We ran harmonic transition-state theory on optB88-vdW//rev-vdW-DF2 on the MoSi2(112) surface reaction MoCl4* → MoCl3* + Cl* (tetragonal structure, Si-terminated slab, 16.9 at./nm² of preadsorbed Si) (in-plane cell area 1.24 nm²) (remark: the same calculation in rev-vdW-DF2 missed its lab check on clean surfaces' barriers; the layer has a lower arrangement that the search missed; the surface itself rearranges; counts from the reactant's rearranged layer; the barrier may be too low, as DFT didn't follow the whole path; may be too fast, as any rise to the separated fragments isn't counted) and found that its log10 of the reaction probability per collision from the gas (300 °C) is 0.0. We ran PBEsol ΔSCF on r²SCAN+rVV10 geometries on a C atom (in C4H12NSi; bonded to 3 H and N; C-N 1.46 Å) of reacted SiMe2(NMe2)2 (split into C4H12NSi (on Ta) and C2H6N (on Ta)) on bare θ-TaN(0001), ending in Ta (adsorbate coverage of 1.12 per nm²) (remark: not checked against measurements; the surface is metastable, as it has a lower form; other products may be lower) and found that its core-level C 1s binding-energy shift (relative to C bonded to 3 H and N in gaseous SiMe2(NMe2)2, after adding the adsorbate-free surface's work function) is -0.21 eV. We ran r²SCAN ΔSCF on r²SCAN+rVV10 geometries on an O atom (bonded to O, and to Si of the surface) of intact adsorbed O3 on uncovered (100) face of Si0.5Ge0.5, reconstructed into asymmetric dimers with primitive (2×2) periodicity (adsorbate coverage of 0.82 per nm²) (remark: not checked against measurements; one random arrangement of the alloy; at best metastable, as a reacted form is lower) and found that its initial-state part of the O 1s shift (relative to O bonded to O in gaseous O3) is -1.89 eV. When a Ga atom (bonded to 4 O at 1.85 to 1.87 Å) in indium gallium oxide (amorphous, 1 In per 5 Ga) (no defects, quench #3) is calculated with r²SCAN with semicore states (remark: such values missed their lab check; a learned potential made the glass), the quadrupole coupling C_Q of ⁷¹Ga is 27.5 MHz. We ran optB88-vdW//rev-vdW-DF2 on the reaction Ti(N(CH3)2)2Cl2* → Ti(N(CH3)2)Cl2* + N(CH3)2* on Si-terminated C54-TiSi2(111) precovered with 8.8 Cl per nm² (1.36 nm² cell) (remark: the same calculation in rev-vdW-DF2 missed its lab check on clean surfaces' barriers; the surface itself rearranges; the layer rearranges into a lower form than its reference; counts from the reactant's rearranged layer; the top may be too high, as its layer is in a higher form than the reactant's; the search may have missed a lower arrangement of the layer; may include a further rebuilding of the surface; DFT didn't follow the whole path) and found that its activation barrier from the adsorbed reactant is 3.89 eV. When a kink in the step along [1-11] on the (110) surface of Ta (Im-3m) (unreconstructed, from the vicinal (15 10 -3) surface with kinks 10.4 Å apart and terraces 9.1 Å wide, mean over the Ta atoms with 10 neighbours within 3.41 Å) is calculated with DFT-PBEsol, the outward displacement from the bulk site (normal to the vicinal surface) is -0.08 Å, the mean change in its bond lengths from the bulk is -1.3 % and the centre of its occupied d states (relative to the Fermi level) is -1.59 eV. We ran ωB97M-V//ωB97X-D3(BJ) on the gas-phase dissociative ionization e⁻ + LaCp2(SiH3) → LaCp2⁺ + SiH3 + 2 e⁻ (remark: not checked against measurements) and found that its thermochemical threshold energy at 0 K is 7.22 eV. When a C atom (in C6H15O3Ti; bonded to 3 H and C; one of 4 alike) of the adsorbed product of the step O-Ti(OiPr)3* + H2O → O-Ti(OH)(OiPr)2* + iPrOH (earlier: Ti(OiPr)4 binds at O-H and loses OiPr as iPrOH) on hydroxylated (-111) face of monoclinic-phase HfO2 bearing 2.3 terminal and 2.3 bridging OH groups per square nanometer (adsorbate coverage of 0.76 per nm²) is calculated with r²SCAN on r²SCAN+rVV10 geometries (remark: the product may have lower forms), the Bader charge of C (ground state) is 0.06 e, the Bader charge of C (with the core hole, counting its charge) is -1.11 e, the adsorbate's gain of Bader electrons with the core hole (which overstates the charge transfer) is 0.13 and the range of the initial-state C 1s shifts over the like atoms (highest less lowest) is 0.39 eV. We ran DFT-PBEsol on the band of the C-O stretch of CO bonded to three Ir (one mode per cell) at the reacting site after the step CoCp(CO)2 → Co(C5H5)(CO)* + CO* on bare Ir(111) surface (in-plane cell area of 1.0 nm²) (remark: not checked against measurements; the product may have lower forms) and found that its infrared intensity (per cell, field normal to the surface) is 38 km/mol. When the surface step Si3H8* → SiH3SiHSiH3* + H* on the Ni termination of δ-Ni2Si(100) (cell axes b < a < c) covered beforehand with 2.9 CH2CHCH2 per nm² (in-plane cell area 1.05 nm²) is calculated with harmonic transition-state theory on r²SCAN+rVV10//rev-vdW-DF2 (remark: the same calculation in rev-vdW-DF2 missed its lab check on clean surfaces' barriers; the layer rearranges into a higher form than its reference, and a lower one may exist), the log10 of the reaction probability per collision from the gas (300 °C, if the layer doesn't block it) is 0.0. When the aqueous cleavage of the Si-H bond of SiH(CH3)2-H (a cluster model of hydrogen-rich SiC or SiCO) by F⁻ (3 additional explicit H₂O, etchant at 1 mol L⁻¹, associative reaction path) is calculated with ωB97M-V/C-PCM//B3LYP-D4 (remark: this method missed its lab check), the Gibbs energy of the reactant complex relative to the separated reactants (25 °C) is 41.7 kJ/mol, the Gibbs energy of the first transition state relative to the separated reactants (Si-F forms, 25 °C) is 82.3 kJ/mol, the Gibbs energy of the second intermediate relative to the separated reactants (with the bond broken and a new group on the center, 25 °C) is 87.3 kJ/mol, the Gibbs energy of the third transition state relative to the separated reactants (H transfer, 25 °C) is 96.8 kJ/mol and the Gibbs energy of the product complex relative to the separated reactants (25 °C) is -17.4 kJ/mol. We ran DFT-HSE06 on the Hf–Zr complex (HfAl–ZrAl) in alpha-aluminium oxide (R-3c) (charge -1, spin 1/2, about C1 symmetry, nucleus: O with 2 Al at 1.74 to 1.82 Å, 1 Hf at 2.09 Å and 1 Zr at 2.11 Å, 2.11 Å from the atom with the most spin) and found that its principal ¹⁷O hyperfine value (smallest in size) is 5.25 MHz, its principal ¹⁷O hyperfine value (middle in size) is 5.55 MHz, its principal ¹⁷O hyperfine value (largest in size) is -5.78 MHz and its core-polarization part of the isotropic ¹⁷O hyperfine coupling is 2.65 MHz. We ran binary-encounter-Bethe (BEB) theory on G0W0 levels//ωB97X-D3(BJ) on gaseous MoH2F2 (name: difluorodihydridomolybdenum) (remark: not checked against measurements; a ground state's spin is unsure) and found that its total electron-impact ionization cross section at 70 eV is 7.95 Å², its total electron-impact ionization cross section at 100 eV is 8.10 Å², its total electron-impact ionization cross section at 200 eV is 6.96 Å², its total electron-impact ionization cross section at 500 eV is 4.38 Å² and its total electron-impact ionization cross section at 1000 eV is 2.74 Å². We ran r²SCAN+rVV10 on the reaction Si-O + H2S → Si-SH + H-O of one molecule with one Si-O bond in porous methylated silica glass (SiCOH) containing two CH3 groups per three Si (modeled by Si27C18O45H54) (at one 1.63 Å bond picked for a low product, with the attacked Si bonded to 3 O and 1 C, and the leaving O to 2 Si at an angle of 151° to the bond, in the product) (remark: the glass is a bond-switching model) and found that its Bader charge of the attacked Si is 3.02 e, its Bader charge of the leaving O is -1.49 e, its Bader charge of the molecule's S is -0.70 e and its Bader charge of the transferred H is 0.65 e. When Os solute in zirconium disilicide (Cmcm) (rich limits from the elemental reference phases or the onset of spontaneous vacancy formation, neglecting secondary compound phases) is calculated with RPBE on r²SCAN geometries (remark: not checked against measurements), the equilibrium activation energy of diffusion as an interstitial, from its most stable site (Zr-rich) is 3.59 eV and the equilibrium activation energy of diffusion as an interstitial, from its most stable site (Si-rich) is 3.59 eV. When Mo-substituted Zn2SnO4 (P4122) (3.12% Zn-site substitution, [Mo] = 7.7×10²⁰ cm⁻³) (r2SCAN cell dimensions of the dopant-free crystal, periodic neutral dopants on 6-coordinate sites with O ligands, spin-orbit effects excluded) is calculated with DFT-r2SCAN (remark: not checked against measurements), the Fermi level above the conduction band edge (undoped host with as many electrons in jellium) is 0.969 eV. We ran DFT-r2SCAN on the 12 non-hydroxyl O atoms (those within 4 Å of the defect) at interstitial H (charge +1; as a hydroxyl; nearest metals Ga at 2.4 Å, Zn at 2.7 Å, In at 2.7 Å, Ga at 2.8 Å and In at 3.2 Å) in In-Ga-Zn oxide (amorphous, 3:2:1 metal atomic ratio) (remark: not checked against measurements; a learned potential made the glass; without the cell's charged background, about 0.2 eV higher per unit of positive charge) and found that its mean initial-state O 1s binding-energy shift (relative to the same atoms without the defect) is 0.08 eV. When an In atom (bonded to 5 O; 3.97 Å from the defect) at an O vacancy holding two H (charge 0; as two H on metals; the missing O was bonded to 1 In, 1 Ga and 2 Zn; nearest metals Ga at 1.6 Å, Zn at 1.9 Å, In at 2.5 Å, Zn at 2.7 Å and Zn at 3.4 Å) in In-Ga-Zn oxide (amorphous, 4:2:3 metal atomic ratio) is calculated with HSE06 on r²SCAN geometries (remark: such values missed their lab check, which had only other elements; a learned potential made the glass), the quadrupole coupling C_Q of ¹¹⁵In is -214 MHz. When Y-site Ni (NiY) in Y3Al5O12 garnet is calculated with DFT-HSE06 (remark: less sure for a partly filled d or f shell; the carriers may be the host's own; a charge may not be stable; the host's gap may be too narrow; this method missed its lab check), the transition level above valence band (+2/+1) is 0.43 eV and the transition level below conduction band (+2/+1) is 5.85 eV. When single Al atom on freestanding pristine monolayer PtSe2 in the 1T phase is calculated with r²SCAN+rVV10 (remark: this method missed its lab check; may not be converged; at its deepest site the atom has taken the place of one Pt, which it pushed off), the binding energy (at its deepest site, against the free atom, positive if bound) is 4.18 eV and the energy relative to bulk Al (at its deepest site) is -0.45 eV. We ran HSE06 ΔSCF on r²SCAN geometries on a Zn atom (neighbours O at 1.85, 1.92, 1.99 and 2.11 Å; nearest metal Zn at 2.72 Å) in In-Ga-Zn oxide (amorphous, 2:3:1 metal atomic ratio) (no defects, quench #6) (remark: not checked against measurements; a learned potential made the glass) and found that its core-level Zn 2p binding-energy shift (relative to its element's mean in the defect-free film) is -0.04 eV. When a shorted capacitor of polar (Pca21) HfO2 (001) between Zr(0001) electrodes (8 cation planes thick, hcp Zr strained to fit the film, abrupt single-domain model, polarization counted from cubic fluorite) is calculated with r²SCAN+rVV10 (remark: this method missed its lab check; the electrode is strained by up to 7.1%; an electrode reconstructed; includes any change in the interface's bonding), the change in the electron barrier on polarization switching (pointing away from the electrode minus toward it) is -0.23 eV and the effective screening length is -0.018 Å. When an O atom (neighbours Ga at 1.83 Å (which has 4 O), Zn at 1.89 Å (4 O), In at 2.08 Å (5 O)) in In-Ga-Zn oxide (amorphous, 1:2:1 metal atomic ratio) (pristine, quenched model 6, 1 eV broadening, energies calibrated against the measured ZnO peak) is calculated with r²SCAN with half a core hole (remark: such values missed their lab check; a learned potential made the glass), the onset of the O K-edge absorption (where the cross-section reaches 0.25 Mb) is 531.91 eV, the centroid of the O K-edge absorption (over 528 to 548 eV) is 538.85 eV and the peak energy of the O K-edge absorption (the only peak) is 537.0 eV. We ran r²SCAN+rVV10 on the etch step (*Ge)3GeCl + HCl(g) → (*Ge)2GeCl2 + *GeH (HCl breaking the Ge-Ge back bond) on Ge(111) with a monolayer of H (one on each outermost Ge atom) (simulation cell of 1.25 nm²) (remark: its k-points omit Γ, so the gap may be too wide) and found that its highest occupied level of the slab (before the step, relative to vacuum) is -4.99 eV and its lowest unoccupied level of the slab (before the step, relative to vacuum) is -3.50 eV.